Crystal; Space group; Case; Method; Remark; Result
CrSnO4; No. 198; -; HSE06 hybrid DFT; -; theoretical bandgap energy 3.03 eV
Rb2AgInBr4; No. 10; -; r2SCAN meta-GGA; -; E_f -1.33 eV/atom
Nb4V3WAl4; P2/m; -; DFT (PBEsol); -; mean atomic volume 15.5 Å³/atom
PdGe2TeS4Se; No. 1; lattice fixed to that of PdPt2TeS4Se; r2SCAN meta-GGA; -; theoretical bandgap energy 0.00 eV
InAlS2; P-1; -; DFT (PBEsol); doubtful; "mean electronic dielectric constant ε∞ 9.778; long-wavelength refractive index n∞ averaged over polarisation directions 3.127"
BeCdSeTe; Pmm2; -; DFT (PBEsol); doubtful; εs 10.8
AgCuCdSiS4; No. 82; -; PET-MAD-S 1.6+D3(BJ) (machine-learned potential); -; B0 71 GPa
Ir3Cu; R-3m; -; HSE06 hybrid DFT; -; theoretical bandgap energy 0.00 eV